Simulation summary

[r²SCAN+rVV10] I4/mmm In(101) on Fm-3m CeO2(111) (remark: this method failed a lab check: work of separation): work of separation = 0.881 J m⁻²
[r²SCAN+rVV10] CaF2(111) grown on TiO2(110) (P42/mnm): work of separation = 0.957 J m⁻², minimum interfacial distance = 1.94 Å, dipole potential step across the interface = -0.566 eV
[r²SCAN+rVV10] BaGeO3(001) grown on KTbS2(10-14): work of separation = 0.601 J m⁻², minimum interfacial distance = 2.24 Å, dipole potential step across the interface = -0.929 eV
[r²SCAN+rVV10] Ti2AlC(0001) grown on rhombohedral Al2O3(0001) (remark: this method failed a lab check: work of separation): work of separation = 1.74 J m⁻²